First-principles data

compound & space group & case & functional & result & experiment \\
\hline
ZnCd2S3 & C2 & - & GGA-PBEsol & ΔEf -0.70 eV/atom & - \\
nickel germanide (NiGe) & - & (001) slab, ~12 Å thick, outermost Ge replaced by Si & GGA-PBEsol & density of states within about 0.2 eV of the Fermi energy 0.426 states/eV per atom & - \\
HfSiO4 & I41/amd & - & HSE & calculated electronic band gap 7.11 eV & HfSiO4 (amorphous): band gap 6.0 eV \\
In6P3SbAs2(10-10) & P31m & 19.2 Å thin film & PBE+D3(BJ) & EA 3.99 eV & - \\
titanium monosilicide (TiSi) & Cmmm & (010) face, 10.2 Å thin film & GGA-PBEsol & density of states within about 0.2 eV of the Fermi energy 0.711 states/eV per atom & - \\
tellurium (Te) & Cmmm & (100) face, 11.3 Å thin film & LDA & work function Φ 4.87 eV & Te (amorphous): work function 4.95 eV \\
silver gallium oxide (AgGaO2) & P3m1 & (11-20) face, 4.6 Å thin film & LDA & mean nearest-neighbour distance 1.899 Å; distance between the top and bottom atomic planes of the slab 3.932 Å; shortest interatomic contact 1.762 Å & - \\
AlN & Fm-3m & - & PBE+D3(BJ) & calculated electronic band gap 4.52 eV & AlN (2H wurtzite, P63mc): band gap 6.3 eV (direct) \\